We ran r²SCAN on Fe4La7C9 (space group C2/m) and found that its carbon 2p occupation number per atom is 3.1 and its mean energy of the filled carbon 2p states measured from the Fermi level is -3.79 eV.